Computed values

crystal	case	theory	remark	⁷¹Ga quadrupole coupling C_Q (eQV_zz/h) [MHz]
non-crystalline In–Ga–Zn oxide with [In]:[Ga]:[Zn] = 1:4:1	Ga atom (bonded to 4 O; 3.98 Å from the defect) at an O vacancy (charge 0; the missing O was bonded to 2 Ga and 1 Zn; nearest metals Ga at 1.5 Å, Ga at 1.6 Å, Zn at 2.2 Å, Zn at 3.6 Å and Zn at 3.6 Å)	HSE06 on r²SCAN geometries	such values missed their lab check; a learned potential made the glass	-27.4